First-principles data

initially clean Au(100) after adsorption of 17.8 Br atoms per nm², reaction Br(g) → Br(surface), surface unit cell of 1.34 nm²; r²SCAN+rVV10 (remark: this method missed its lab check; a rebuilt layer, which a real surface needn't reach); mean reaction energy (from zero up to this coverage): -1.90 eV
InGaZnO₄ (amorphous), O atom (bonded to 3 In and 1 Zn; 3.52 Å from the defect) at interstitial H (charge -1; as H on metal; nearest metals In at 1.8 Å, In at 2.0 Å, Ga at 3.0 Å, Ga at 3.0 Å and In at 3.1 Å); LAK on r²SCAN geometries (remark: such values missed their lab check; a learned potential made the glass; usually not the lowest form at this charge; includes a lasting rearrangement of the glass); quadrupole coupling C_Q of ¹⁷O: 1.57 MHz
bare W(110), inhibitor layer of methanesulfonic acid (bound by MeSO3H → CH3SO3* + ½ H2), 1.48 nm² cell; r²SCAN+rVV10 (remark: this method missed its lab check on layers' densities and losses); reaction energy per added molecule (from 0 to 0.7 per nm²): -2.69 eV; reaction energy per added molecule (from 0.7 to 1.3 per nm²): -2.71 eV; reaction energy per added molecule (from 1.3 to 2 per nm²): -2.62 eV; reaction energy per added molecule (from 2 to 2.7 per nm²): -2.67 eV; reaction energy per added molecule (from 2.7 to 3.4 per nm²): -2.84 eV; reaction energy per added molecule (from 3.4 to 4 per nm²): -2.82 eV
SiCl2 adsorbed on Ir(111), with a quarter layer of O in fcc hollows (2×2), coverage 0.98 per nm², intact; rev-vdW-DF2 (remark: not checked against measurements; a bond of the surface opens); adsorption energy (negative if bound): -3.83 eV
diamond cubic silicon, Sb_Si–Cᵢ, charge +2, spin 1/2, about Cs symmetry, nucleus: Si with 4 Si at 2.33 to 2.36 Å, 3.36 Å from the atom with the most spin, mean of 2 alike; r²SCAN on HSE06 geometries; net spin on the atom (in its Voronoi cell): 0.035 electrons
pristine Co(0001), reaction [C5H14NSi]* + Ru(EtCp)2 → EtCp* + [C5H14NSi]Ru(EtCp)* (Ru(EtCp)2 = bis(ethylcyclopentadienyl)ruthenium) at a full inhibitor layer of (dimethylamino)trimethylsilane (bound by SiMe3(NMe2) → SiC5H14N* + ½ H2; 2.0 per nm²), less one molecule per cell,, 1.47 nm² surface unit cell, gas-phase pressure of 10 Pa; transition-state theory on optB88-vdW//r²SCAN+rVV10 (remark: not checked against measurements; from a constrained structure, not a true saddle; the final products' energy is unknown; with estimated vibrations); log10 of the net rate per site in s⁻¹, ignoring competing reactions (150 °C): -34.8; log10 of the net rate per site in s⁻¹, ignoring competing reactions (250 °C): -26.5; log10 of the net rate per site in s⁻¹, ignoring competing reactions (350 °C): -22.3
the gas-phase reaction AlCl3(PH3) → AlCl3 + PH3; r²SCAN-D4//PBE0-D3(BJ) (remark: this method missed its lab check); bond dissociation enthalpy at 298 K: 80.3 kJ/mol
electron-impact dissociative attachment of AlH₃(OH₂) gas forming AlH₂(OH₂) and H⁻; B2GP-PLYP-D3(BJ)//ωB97X-D3(BJ) (remark: not checked against measurements); thermochemical threshold energy at 0 K: 3.15 eV
amorphous SiO₂ functionalized with 4.1 Si-CH₃ groups per square nanometer, reaction Hf(MeCp)2Me(OMe) → Hf(MeCp)2(OMe)* + Me* (opening one of the surface's Si-O bonds; Hf(MeCp)2Me(OMe) = methoxo(methyl)bis(methylcyclopentadienyl)hafnium), 1.45 nm² surface unit cell; rev-vdW-DF2//r²SCAN+rVV10 (remark: r2SCAN+rVV10 missed its lab check on barriers; a lower path may exist; may include the release of crowding strain; one patch of a glass that a learned potential made; the slab may have a lower form); activation barrier (from the adsorbed state): 2.05 eV; transition-state energy (relative to the separated reactants): 1.39 eV
amorphous In-Ga oxide (In:Ga = 1:1), O atom (bonded to 3 In and 1 Ga; 3.48 Å from the defect) at interstitial H (charge +1; as a hydroxyl; nearest metals Ga at 2.5 Å, Ga at 2.7 Å, In at 2.7 Å, In at 2.7 Å and Ga at 2.8 Å); r2SCAN (remark: not checked against measurements; a learned potential made the glass; without the cell's charged background, about 0.2 eV higher per unit of positive charge; with the core hole its sign may differ); initial-state O 1s binding-energy shift (relative to its element's mean in the defect-free film): 0.43 eV; initial-state O 1s binding-energy shift (relative to the same atom without the defect): 0.10 eV
surface reaction Ru(cyclo[CCHCHCHCH])(C₂H₅)(CO)₂_ads → Ru(C₂H₅)(CO)₂_ads + cyclo[CCHCHCHCH]_ads on Ru(101̄5); harmonic transition-state theory on optB88-vdW//rev-vdW-DF2 (remark: the same calculation in rev-vdW-DF2 missed its lab check on barriers); log10 of the forward rate constant in s⁻¹ (200 °C): 7.0; log10 of the forward rate constant in s⁻¹ (300 °C): 8.2; log10 of the forward rate constant in s⁻¹ (400 °C): 9.0; log10 of the backward rate constant in s⁻¹ (300 °C, per site at unit coverages): 0.9
gas-phase dissociative ionization e⁻ + SnMe2Br → SnMe2⁺ + Br + 2 e⁻; CCSD(T)//ωB97X-D3(BJ) (remark: not checked against measurements); thermochemical threshold energy at 0 K: 10.15 eV
V_O near the a-HfO₂/a-In₂O₃ interface, at a depth of 0.6 Å in amorphous In₂O₃ from interface 1; HISS (remark: one site in one model; the glass itself may hold the carrier; a lower structure may be missing; the same calculation in HSE06 missed its lab check); transition level above valence band of amorphous In2O3 (+2/0): 2.96 eV
Ni₃Ga in #221, (001) APB, displacement vector 1/2[110]; r2SCAN (remark: rough); expansion normal to the fault: -0.08 Å
gas-phase reaction B(iPr)3 → BH(iPr)2 + propene; r²SCAN-D4//PBE0-D3(BJ) (remark: not checked against measurements); reaction enthalpy at 298 K: 121.2 kJ/mol
gaseous TiBr2, name: titanium dibromide; r²SCAN-D4//ωB97X-D3(BJ) (remark: not checked against measurements; a ground state's spin is unsure); adiabatic electron affinity: 1.53 eV; anion vertical detachment energy: 1.76 eV